DFT-r2SCAN predicts that K6CrMoO7F4 [P3m1] has a strain at the best match to Si(111) that keeps its symmetry of 0.6 %, a smallest cell that fits Si(111) within 2% of 51 Å², a strain at the best simple match to Si(111) that keeps its symmetry of 0.6 % and a strain at the best simple match to Si(111) of 0.6 %.
DFT-r2SCAN predicts that YZnPO [R-3m] has a strain at the best match to Si(111) that keeps its symmetry of 0.7 %, a smallest cell that fits Si(111) within 2% of 13 Å², a strain at the best simple match to Si(111) that keeps its symmetry of 0.7 % and a strain at the best simple match to Si(111) of 0.7 %.
DFT-r2SCAN predicts that K6MoPO6F5 [P3m1] has a strain at the best match to Si(111) that keeps its symmetry of 0.8 %, a smallest cell that fits Si(111) within 2% of 51 Å², a strain at the best simple match to Si(111) that keeps its symmetry of 0.8 % and a strain at the best simple match to Si(111) of 0.8 %.
DFT-r2SCAN gives K3MoO4F [R3m] a strain at the best match to Si(111) that keeps its symmetry of 3.1 %, a smallest cell that fits Si(111) within 2% of 167 Å², a strain at the best simple match to Si(111) that keeps its symmetry of 3.1 % and a strain at the best simple match to Si(111) of 3.1 %.
DFT-r2SCAN predicts that MnRh [Pm-3m] has a strain at the best match to Si(111) that keeps its symmetry of 3.6 %, a smallest cell that fits Si(111) within 2% of 103 Å², a strain at the best simple match to Si(111) that keeps its symmetry of 10.3 % and a strain at the best simple match to Si(111) of 10.3 %.
DFT-r2SCAN predicts that Co7Si3 [R-3m] has a strain at the best match to Si(111) that keeps its symmetry of 1.4 %, a smallest cell that fits Si(111) within 2% of 13 Å², a strain at the best simple match to Si(111) that keeps its symmetry of 1.4 % and a strain at the best simple match to Si(111) of 1.4 %.
DFT-r2SCAN predicts that zb-manganese arsenide has a strain at the best match to Si(111) that keeps its symmetry of 4.8 %, a smallest cell that fits Si(111) within 2% of 167 Å², a strain at the best simple match to Si(111) that keeps its symmetry of 4.8 % and a strain at the best simple match to Si(111) of 4.8 %.